Computed values

Q: What does DFT (PBEsol) give for the β-boron oxide (010) surface (6.9 Å thin film)?
A: The electron affinity is 1.55 eV.